Computed values

## cubic Li3Bi (Fm-3m), (111) surface
r2SCAN+rVV10 results
surface energy: 0.54 J/m²